CH3N(CH)CH2 adsorbed on Cu(111) was studied in rev-vdW-DF2, where its shortest C–Cu bond length between adsorbate and surface equals 1.97 Å and its longest C–N bond in the adsorbed species equals 1.46 Å.